tetragonal LaCuGe (I4_1md, #109) by DFT (r2SCAN) => number of electrons in occupied 4s states per Ge atom 1.4, normalized first moment of the occupied Ge 4s projected density of states about EF -8.44 eV, number of electrons in occupied 4p states per Ge atom 3.3, normalized first moment of the occupied Ge 4p projected density of states about EF -2.14 eV